Simulation summary

## O vacancy with added H near the amorphous ZrO₂/amorphous SiO₂ interface, within non-crystalline ZrO₂, 0.3 Å from interface no. 1
HSE results
remark: one site in one model; the passivant doesn't stay bonded at the defect; includes a wider rearrangement of the stack; this method missed its lab check
ε(+3/+1) − E_VBM, a-ZrO₂: 2.71 eV

## clean m-ZrO₂(1̄11), C atom (bonded to 2 O and C, and to O of the surface) of intact adsorbed CF3COOH, coverage 0.75 × 10¹⁴ cm⁻²
HSE06 ΔSCF on r2SCAN+rVV10 geometries results
remark: its lab check passed, but had no case like this; at best metastable, as a reacted form is lower; a bond of the surface opens
BE(C 1s) relative to E_vac of the surface prior to adsorption (single-line experimental calibration): 294.85 eV

## amorphous oxide of In and Ga in the atomic ratio 1:5, Ga atom (bonded to 4 O; 2.54 Å from the defect) at interstitial H (charge +1; as a hydroxyl; nearest metals Ga at 2.2 Å, Ga at 2.5 Å, In at 2.6 Å, Ga at 2.8 Å and Ga at 3.0 Å)
r²SCAN results
remark: not checked against measurements; a learned potential made the glass; without the cell's charged background, about 0.2 eV higher per unit of positive charge; with the core hole its sign may differ
initial-state Ga 1s core-level shift (CLS) from the mean Ga binding energy in the defect-free film: 0.22 eV
Ga 1s BE shift (initial state only, same atom, defective minus pristine): 0.17 eV

## gas-phase reaction Mo(CO)5 + Si(OH)(CH3)(OSiH3)2 → MoH(OSi(CH3)(OSiH3)2)(CO)5, second reactant: a molecular model of a silanol beside a methyl; surface modeled: a low-k organosilicate
ωB97X-D3(BJ) results
remark: the path may end in a higher isomer of the product
ΔZPVE from reactants to products: -4.4 kJ/mol

## amorphous oxide of Ga and Zn in the atomic ratio 1:1, O atom (neighbours Ga at 1.82 Å (which has 4 O), Zn at 1.91 Å (4 O), Zn at 1.98 Å (4 O); 3.44 Å from the defect) at an O vacancy holding two H (charge 0; as two H on metals; the missing O was bonded to 2 Ga and 1 Zn; nearest metals Ga at 1.8 Å, Ga at 1.9 Å, Zn at 2.4 Å, Zn at 2.6 Å and Ga at 3.4 Å)
r²SCAN results
remark: such values missed their lab check; a learned potential made the glass; includes a lasting rearrangement of the glass
¹⁷O quadrupolar coupling constant C_Q: 3.86 MHz
quadrupolar asymmetry parameter ηQ: 0.79

## first transition state in the aqueous cleavage of the Si-O bond of Si(CH3)(OH)2-OSi(OH)3 (a cluster model of a low-k organosilicate) by F⁻ with NH4⁺, 3 further explicit waters, etchant at 1 mol/L, its parts already together, associative path; at this point: Si-F forms
B3LYP-D4/C-PCM results
interatomic distance r(Si-O) for the bond to the departing group: 1.674 Å
magnitude of the imaginary frequency ν‡: 146 1/cm
forming Si–F bond distance: 2.181 Å
forming bond–leaving group bond angle: 172 °

## layered hexagonal (held flat) GaN with Sr on 12.5% of the cation sites and Zr on 12.5% of the cation sites, stress-free, one quasi-random Ga36Sr6Zr6N48 cell
r2SCAN+rVV10 results
ECN(N): 3.3
mean N bond length: 1.995 Å

## CH₃CNC(CH₂)CH₂ adsorbed on Al/Cu-terminated θ-CuAl₂(101)
RPBE//rev-vdW-DF2 results
remark: the same calculation in rev-vdW-DF2 missed its lab check
formation energy (gas-phase references: CH₄, NH₃, H₂): 7.17 eV

## *CHCHC → *CHC + *CH on the Al-terminated (101̄1) facet of Ni₂Al₃
rev-vdW-DF2 results
remark: a much lower path may exist
C···C distance in the TS, breaking bond: 1.93 Å
absolute value of the transition-state imaginary frequency, frozen slab: 274 1/cm
Q_ads^TS (Bader, net): -4.10 e
ZPE correction to the forward barrier: -0.10 eV

## SiO₂(101) (α-cristobalite, 4.9 single silanols/nm²), band of the Ge-O stretch of O bonded to Ge and Hf (mixed with the Hf-O stretch of O bonded to Ge and Hf; one mode per cell) at the reacting site after the step Ge-O-H* + HfCl4 → Ge-O-HfCl3* + HCl (earlier: GeCl4 binds at O-H and loses Cl as HCl, then H2O replaces the grafted group's Cl with OH, releasing HCl (three times)), lateral cell size 1.6 nm²
rev-vdW-DF2 results
remark: not checked against measurements; the product may have lower forms
absolute IR intensity A per cell (E-field perpendicular to the surface): 67 km/mol

## Ge-doped MgZnO₂ (Pmc2₁), 6.25% Ge_Zn, 1.3×10²¹ cm⁻³, ordered (non-random) alloy, ordered array of neutral dopants, undoped-host r2SCAN cell, site point group Cs, SOC off
TASK on r2SCAN geometries results
remark: not checked against measurements; another form is close in energy, and other methods may prefer it
theoretical ε̄ − EV of the second-lowest in-gap impurity band: 1.67 eV
theoretical minimum energy of the second-lowest defect band within the gap, measured from the valence-band edge: 1.58 eV
theoretical top of the second-lowest impurity band in the gap above the valence band edge: 1.71 eV
fractional occupancy of the second-lowest impurity band within the band gap: 100 %
second-lowest in-gap impurity-band weight on Ge: 26 %
share of the second-lowest impurity band in the gap residing on Ge's neighboring atoms: 51 %

## SiF₃–OSi(OH)₂F + H2O (aqueous Si–O cleavage assisted by H₃PO₄, SiO₂ cluster model), 3 extra explicit H2O, [etchant] = 1 M, associative pathway
ωB97M-V/C-PCM//B3LYP-D4 results
remark: this method missed its lab check; rough, as its top isn't a saddle
activation free energy at 25 °C (largest rise from the reactants or any earlier minimum, on or off the pathway): 51.6 kJ/mol

## ZnTe [#216], defect pair of H in an interstitial position and an Al-for-Zn substitution, charge 0, C3v symmetry, local vibrational mode: the 3rd highest of 3, 2-fold degenerate
PBEsol at r2SCAN's lattice results
harmonic wavenumber for a supercell of 64 lattice sites with single-k-point sampling: 302 1/cm

## Si(100)-(2×1), with one H on each dimer atom, one impact of a neutral 50 eV Ar atom, incident along the normal, aimed at a point 0.1 Å from the middle of the widest gap between the top atoms, on a line that passes 1.91 Å from Si 1.2 Å below the top and 0.15 Å from Si 2.5 Å below the top, slab at 0 K
r2SCAN molecular dynamics results
remark: the slab is thin for this impact; one trajectory, not a mean
largest depth attained by Ar along the inward normal from the uppermost host atom (negative above it): 3.72 Å

## AlSb [F-43m], O on Sb's site at the Sb core of the 30° Shockley partial, Burgers vector 1/6⟨112⟩, line along ⟨110⟩, glide plane (111), core structure: glide set, with its core atoms paired along the line, one defect per 17.5 Å of line
HSE06 on r2SCAN geometries results
remark: not checked against measurements
thermodynamically stable defect charge state at the core, midgap Fermi level: -1 e
stable q (bulk site, EF − EV = Eg/2): -1 e
ε(+1/-1) − E_VBM in the bulk: 0.74 eV

## clean Y₂O₃(111) (bixbyite, space group Ia-3), surface Y atom (bonded to 5 O, and to S of the adsorbate; 0.9 Å below the adsorbate-free surface's top heavy atom; one of 3 alike) beside reacted EtSH (split into C2H5S (on Y) and H (on O)), coverage 0.52 × 10¹⁴ cm⁻²
r2SCAN ΔSCF on r2SCAN+rVV10 geometries results
remark: its lab check passed, but had no case like this; other products may be lower; less sure for a transition metal in a compound
XPS chemical shift of Y 3d5/2 from the substrate component: 0.15 eV
Y 3d5/2 initial-state shift vs. the substrate line: 0.13 eV
final-state term of ΔEB(Y 3d5/2) relative to the substrate peak: 0.02 eV

## rhombohedral YOF [R-3m], Ir on Y's site
r2SCAN with HSE06 band edges results
E_ZPL (electron capture, initial charge 0): 3.52 eV
E_rel (e⁻ capture at q = 0): 1.19 eV
mean phonon energy Eph for capture of an electron by the 0 charge state: 73 meV
lower limit on the Huang–Rhys factor for electron capture by a center of charge 0: 16.3
classical barrier for nonradiative electron capture in the 0 charge state: 1.14 eV
PL band width W(300 K) for electron capture by the 0 state: 0.74 eV

## CdS [#186], hexagonal wurtzite, tensile loading parallel to [101̄0], cell otherwise free to deform
r²SCAN results
volume change at 1% tensile strain: 0.3 %
volume change at 2.5% tensile strain: 0.6 %
volume change at 5% tensile strain: 1.2 %
volume change at 7.5% tensile strain: 1.7 %
volume change at 10% tensile strain: 2.2 %
volume change at 12.5% tensile strain: 2.6 %

## single Sn atom adsorbed on a free-standing 1H-MoS₂ monolayer containing one substitutional Re at one Mo site
HSE06+rVV10 on r2SCAN+rVV10 geometries results
remark: not checked against measurements; a trap on the path costs more to leave
cross-layer diffusion barrier starting at the landing site: 4.34 eV

## N₂O on Cl-precovered Ir(111) (7.8 Cl/nm²), simulation cell of 1.03 nm² in the surface plane
rev-vdW-DF2 results
remark: this method missed its lab check on clean surfaces; the search may have missed a lower arrangement of the layer
E_ads (negative if bound): -0.17 eV

## heavily doped ZnTe (F-43m) with 3.12% substitution of Zn by Li ([Li] = 5.6×10²⁰ cm⁻³), periodic doping with neutral atoms, cell held at the pristine r2SCAN+rVV10 size and shape
r²SCAN results
remark: not checked against measurements
mean normal strain (εxx + εyy + εzz)/3 on freeing the cell: -0.022 %
relative change in lattice parameter per unit dopant concentration: -0.40 Å³
theoretical lattice-strain component of ΔEg upon doping: 0.003 eV

## InGaZnO₄, recoil event initiated on the oxygen sublattice, layered Ga/Zn-ordered structure (b < a < c), PKA bonded to 1 Ga and 3 In, 182-atom supercell at 0 K, recoil along [-0.93 1 -0.13], 51° from aiming at a bonded neighbour, passing 0.7 Å from the O atom 3.3 Å ahead, one trajectory after a 20.6 eV recoil
r2SCAN molecular dynamics results
number of Ga lattice sites left unoccupied: 0.00
number of In lattice sites left unoccupied: 0.00
number of O lattice sites left unoccupied: 1
number of Zn lattice sites left unoccupied: 0.00
final count of defect atoms (interstitials + shifted atoms + antisites): 1
number of replacement atoms (excluding antisites): 0.00

## aqueous [Bi(C2H6NO)(C2H8NO)(H2O)4]³⁺, distorted pentagonal bipyramidal, singlet, ligand bound by 1 alcohol O, 1 alcohol OH and 1 amine N, protonated at amine N and coordinated alcohol O; ligand, in any protonation state: ethanolamine
B3LYP-D4/C-PCM with no outer waters results
bond length between bismuth and the ligand's alcohol O: 2.174 Å
Bi–N(amine) bond length: 2.415 Å
d(Bi–OH, ligand alcohol): 2.624 Å
d_min(Bi–OH2): 2.496 Å
longest Bi–O(H2O) bond: 2.718 Å

## wurtzite GaN [#186], defect pair of a N-site vacancy and a Zn-for-Ga substitution, charge +1, spin 1/2, about Cs symmetry, nucleus: Ga with 4 N at 1.93 to 1.98 Å, 3.08 Å from the atom with the most spin, mean of 2 alike
DD-PBE0 on HSE06 geometries results
remark: this charge is never the stable one
⁶⁹Ga quadrupole coupling constant: 11.1 MHz
spin density integrated over the atom's Voronoi cell: 0.005 electrons

## gas-phase ligand-exchange reaction TiH₂Br₂ + AlH₃ → TiH₃Br + AlH₂Br
collision-limit rate theory on PBE0-D3(BJ)//ωB97X-D3(BJ) results
remark: not checked against measurements; no saddle was found, and the real rate may be far lower; the pair may lose H2 instead; one step's saddle wasn't found in DFT; the pair may be trapped as a complex
log10 rate constant (upper bound, cm3 molecule-1 s-1, 100 °C, high-P limit): -15.6
log10 rate constant (upper bound, cm3 molecule-1 s-1, 200 °C, high-P limit): -14.1
log10 rate constant (upper bound, cm3 molecule-1 s-1, 300 °C, high-P limit): -13.1
log10 rate constant (upper bound, cm3 molecule-1 s-1, 400 °C, high-P limit): -12.4

## diamond-cubic Ge, C–vacancy pair, at the measured lattice, charge -2, spin 1, about Cs symmetry, nucleus: Ge with 4 Ge at 2.46 to 2.52 Å, 4.87 Å from the atom with the most spin, mean of 2 alike
HSE results
remark: the isotropic part lacks core polarization
⁷³Ge hyperfine principal value A1 (ordered by increasing magnitude): -11.7 MHz
germanium-73 hyperfine tensor eigenvalue with the middle absolute value: -12.3 MHz
principal ⁷³Ge HFCC of greatest magnitude: -17.3 MHz

## La- and Nb-codoped o-ZrO₂ (Pca2₁), La at 6.25% and Nb at 6.25% of the cation sublattice, (001) thin film, in-plane biaxial strain 0%, one Zr₂₈La₂Nb₂O₆₄ quasirandom supercell, homogeneous ferroelectric switching with the path passing through the tetragonal polymorph
GGA-PBEsol results
remark: the same calculation in r2SCAN+rVV10 missed its lab check; real films switch at far lower fields
intrinsic coercive field from max. dE/dP along the path, forward switching: 7.0 MV/cm
ideal coercive field from the steepest point of the switching energy profile, backward: 6.9 MV/cm

## monoclinic (P21/c) ZrO2 with Ba on 3.12% of the cation sites and Mo on 3.12% of the cation sites, stress-free, one quasi-random Zr30BaMoO64 cell
GGA-PBEsol results
remark: not checked against measurements
mean optical dielectric constant: 5.48

## chlorinated monoclinic HfO2(-111), with 9.2 Cl per nm², reaction Hf(CF3COO)3* + Cl* + CF3COOH(g) → Hf(CF3COO)4* + HCl(g) at a top Hf atom (originally bonded to 4 O and 3 Cl), 1.31 nm² cell
RPBE//r2SCAN+rVV10 results
remark: not checked against measurements; includes the strain of a crowded layer; may include a rearrangement of the surface
reaction energy of the ligand's uptake: 0.36 eV

## HfZrO₄ [#7], defect pair of H in an interstitial position and a W-for-Hf substitution, polar orthorhombic phase, Hf and Zr in alternate (001) planes, charge -1, spin 1, about C1 symmetry, nucleus: O with 2 Zr at 2.01 to 2.14 Å, 1 W at 2.05 Å and 1 H at 2.30 Å, 2.05 Å from the atom with the most spin
r2SCAN on HSE06 geometries results
spin density integrated over the atom's Voronoi cell: 0.101 electrons

## diffusion of the pair of substitutional Si and a vacancy on Al sites along the coincidence interface of Al3Sc(111) with O-terminated α-quartz SiO2(0001), domain-matched at 3:4 surface unit cells, 30° twist, SiO₂ carrying strains of 1.7% and 1.7%
GGA-PBEsol results
remark: the same calculation in r2SCAN missed its lab check; an idealized interface; a lower structure may exist
activation energy for migration along [101̄]: 2.19 eV
activation energy for migration along [1̄21̄]: 2.19 eV
excess migration barrier over bulk for the easiest direction: 1.13 eV
migration barrier in the easiest direction minus the bulk's, plus the segregation energy: -0.68 eV

## Al-As bond oxidation in an aqueous medium with Br₂ as the oxidizing agent (AlAs represented by an Al(OH)₂(H₂O)-AsH₂ cluster), extra explicit H2O: 3, etchant: 1 mol/L, path: alternative to lowest found, mechanism: multistep oxidation
ωB97M-V/C-PCM//B3LYP-D4 results
remark: this method missed its lab check; rough, as a constrained structure stands in for a saddle; the metal has fewer neighbors than in many solids, so may react far more easily than its film; the metal may hold too few waters; ωB97M-V's barriers on metals are below measured ones
Gibbs free energy of activation ΔG‡ at 25 °C for the greatest climb from the reactants or any previously reached minimum: 0.0 kJ/mol